{"compound": "NiTi2", "space_group": "Fm-3m, no. 225", "system": "(111) surface plane, 16.7 Å thick film", "method": "DFT (LDA)", "density of states within about 0.2 eV of the Fermi level [states/eV per atom]": 1.727}
{"compound": "Hf3Ni2Si3", "space_group": "Cmcm", "system": "neutral Hf vacancy (16-fold site), 48-atom cell, from the pure elements", "method": "DFT (LDA)", "formation energy [eV]": 4.14}
{"compound": "SiC", "space_group": "Cm, no. 8", "system": "neutral C monovacancy (next to 3 C), supercell size: 30 atoms", "method": "DFT-r2SCAN", "mean outward shift of the defect site's first shell of neighbours [Å]": 0.368, "largest shift of a host atom [Å]": 0.433}
{"compound": "ilmenite NaSbO3", "space_group": "R-3", "system": "(11-20) surface, 5.3 Å film", "method": "DFT-r2SCAN", "ionization energy [eV]": 7.05}
{"compound": "Ge2SiH", "system": "sheet, with Cl for the outermost H", "method": "DFT-PBEsol", "mean distance to the nearest neighbour [Å]": 2.259, "height between the outermost atoms [Å]": 11.53, "distance from a replaced site to the nearest atom of the rest of the film [Å]": 2.057}
{"compound": "In2GaP3", "space_group": "P3m1", "system": "(11-20) surface, 6.1 Å film", "method": "DFT-PBEsol", "ionization energy [eV]": 5.28}
{"compound": "CrCl3", "space_group": "P3212", "system": "neutral Cr vacancy (site 1 of 2), 24-atom cell", "method": "rev-vdW-DF2", "computed gap between filled and empty levels [eV]": 0.000}
{"compound": "TiTaAl2", "space_group": "C2/m, no. 12", "system": "Pb-for-Al substitution (next to 4 Al, 5 Ta and 3 Ti), 1-in-18 replacement", "method": "DFT-r2SCAN", "substitution energy [eV]": 1.81}
{"compound": "AlBNP", "space_group": "P3m1, no. 156", "system": "neutral N monovacancy, biaxially strained by -1% in the (0001) plane (ordered-cell indices), supercell of 36 atoms, chemical potentials of the pure elements", "method": "DFT-PBE", "formation energy [eV]": 4.52}
{"compound": "BaSrZnTeO6", "space_group": "F-43m, no. 216", "method": "DFT-PBEsol", "remark": "doubtful: the cell and its end members may not have kept one structure", "energy of mixing from Ba2ZnTeO6 and Sr2ZnTeO6 in the Fm-3m structure [meV/atom]": 6.428}
{"compound": "Ge2SiC", "space_group": "R3m, no. 160", "system": "Mn-for-Si substitution, 1-in-7 replacement", "method": "DFT (LDA)", "density of states within about 0.4 eV of the Fermi level [states/eV per atom]": 0.179, "spin polarisation near the Fermi level [%]": -32.44, "net spin moment of the cell [μB]": 2.953}
{"compound": "MgZn3S2Se2", "space_group": "P3m1", "system": "(11-20) surface, 10.0 Å film", "method": "PW91", "remark": "doubtful: it includes the strain energy of another functional's geometry", "surface energy [J/m2]": 0.37}
{"compound": "WMoSe4", "space_group": "P-6m2", "system": "Sb substituting for W, 1 in 4", "method": "DFT-r2SCAN", "computed gap between filled and empty levels [eV]": 0.000}
{"compound": "ordered PtGe0.5Si0.5", "space_group": "Pmma, no. 51", "system": "(100) surface plane, 7.3 Å thick film", "method": "DFT-PBEsol", "surface energy [J/m2]": 0.86}
{"compound": "normal spinel MgIn2O4", "method": "SevenNet-0 (machine-learned potential)", "bulk modulus [GPa]": 127}
{"compound": "Ta3NbC4", "space_group": "P4/mmm", "method": "PET-MAD-S 1.6 (machine-learned potential)", "elastic constant C44 [GPa]": 84.53}
{"compound": "ZrGeSi", "space_group": "F222", "system": "(110) surface, 6.6 Å film", "method": "DFT-r2SCAN", "work function [eV]": 3.85}
{"compound": "CuFeSe2", "space_group": "P4/nmm", "method": "DFT (LDA)", "density of states within about 0.4 eV of the Fermi level [states/eV per atom]": 0.836}
{"compound": "ordered Ta0.2Nb0.8N", "space_group": "Amm2, no. 38", "method": "DFT-PBE", "density of states within about 0.4 eV of the Fermi level [states/eV per atom]": 0.120}
{"compound": "TiNbSi2", "space_group": "Immm, no. 71", "system": "Zr-for-Nb substitution, 1-in-8 replacement", "method": "PET-OMat-S (machine-learned potential)", "substitution energy [eV]": -0.18}
{"compound": "CaAl2PbSi", "space_group": "P3m1", "system": "(11-20) surface, 8.7 Å film", "method": "PBE+D3(BJ)", "electron affinity [eV]": 3.50}
{"compound": "LaPb3", "space_group": "P4/mmm, no. 123", "system": "at a (001) biaxial strain of +1%", "method": "DFT-r2SCAN", "density of states within about 0.4 eV of the Fermi level [states/eV per atom]": 0.569}
{"compound": "CrOBr", "space_group": "Pmmn, no. 59", "system": "sheet, 1L", "method": "DFT (LDA)", "largest spin moment on one atom [μB]": 3.034}
{"compound": "zinc-blende AlSb", "system": "(110) surface plane, 6.5 Å thick film", "method": "DFT-PBE", "work function [eV]": 4.94, "expt.": "work function = 4.86 eV (single crystal, (110) face, 300 K)"}